DFT results

According to PBE, an IrPtSi2(010) slab (space group P21/m, no. 11) (5.3 Å thick film) has a density of states N(E) averaged over approximately EF ± 0.2 eV of 0.435 states/eV per atom.